First-principles data

* C on Si's site near the interface of nitrided SiO2 on 4H-SiC(11-20), 0.9 Å into the 4H-SiC from interface 1: HSE (remark: one site in one model; one charge is only metastable; this method missed its lab check) transition level above valence band of 4H-SiC (+2/+1) -0.43 eV, transition level above valence band of 4H-SiC (0/-1) 3.42 eV, transition level above valence band of 4H-SiC (-1/-2) 3.84 eV
* near-interfacial Si-site C in the Al₂O₃/4H-SiC(0001) system, Si-face (0001) 4H-SiC/Al₂O₃ interface 1, 1.0 Å into the 4H-SiC, 3C+1O coordination: HISS (remark: one site in one model; a metastable level in HSE06; includes a wider rearrangement of the stack; the same calculation in HSE06 missed its lab check) transition level above valence band of 4H-SiC (+2/+1) 0.44 eV, transition level above valence band of 4H-SiC (+1/0) 0.01 eV